Calculated properties

Calculations on the (11-20) facet of rhombohedral Cu₆Zn (space group R-3m) (6.4 Å film) with WC yield a work function φ of 4.3 eV.
Calculations on monoclinic Mg₆CdHgF₁₆ (space group C2/m) with SevenNet-l3i5 (machine-learned potential) yield a transverse sound velocity v_t of the polycrystalline aggregate of 2.906 km/s and a Debye temperature Θ_D from the average sound velocity of 415.6 K.
With GGA-PBEsol, we obtain for Li_Cu (site 1 of 2) in monoclinic BaSr₃Cu₂O₆ (space group C2) (16.7% Li) a DOS within ~0.4 eV of E_F of 0.143 states/eV per atom.
Calculations on Al2In2BP5 (space group Cm) with SevenNet-0 (machine-learned potential) yield a Voigt–Reuss–Hill shear modulus of 29.62 GPa, a Hill Young's modulus E_H of 79.30 GPa, a largest normal-mode wavenumber at the simulation cell's Brillouin-zone center of 575.7 cm-1, a Poisson's ratio from the Hill-averaged bulk and shear moduli of 0.339, a hardness (Vickers, empirical estimate) of 4.472 GPa and a polycrystalline longitudinal elastic wave velocity v_l of 5.781 km/s.